WC predicts that a neutral Y vacancy in AuCu3-type YIn3 (in the indium-rich limit, using a cell of 32 atoms) (remark: doubtful: it includes the strain energy of another functional's geometry) has a formation energy of 0.72 eV.